Within r2SCAN, ordered Mg0.75Hg0.25Se [P-43m] is found to have a rigidity modulus of 16 GPa and an E-modulus of 44 GPa.
Within r2SCAN, B2 ScCd [Pm-3m] is found to have a rigidity modulus of 37 GPa and an E-modulus of 96 GPa.
Within r2SCAN+rVV10, HgCdOSe [Pca21] is found to have a rigidity modulus of 13 GPa and an E-modulus of 36 GPa.
Experimentally, Cu0.5Ni0.5 (alloy, Fm-3m) has a Young's modulus of 200 GPa (film, homogeneous annealed foil, (111) texture, in-plane, microtensile test). L11 NiCu was studied in r2SCAN, where its rigidity modulus equals 81 GPa and its E-modulus equals 214 GPa.
Within r2SCAN, Hf2Zr8ZnSb5 [I422] is found to have a rigidity modulus of 58 GPa and an E-modulus of 151 GPa.
kermesite (antimony oxysulfide) [P-1] was studied in r2SCAN+D4, where its rigidity modulus equals 19 GPa and its E-modulus equals 44 GPa.
Within r2SCAN+D4, GeSiS3 [P21/c] is found to have a rigidity modulus of 13 GPa and an E-modulus of 31 GPa.
Within r2SCAN+rVV10, Sc3InO6 [R-3] is found to have a rigidity modulus of 75 GPa and an E-modulus of 199 GPa.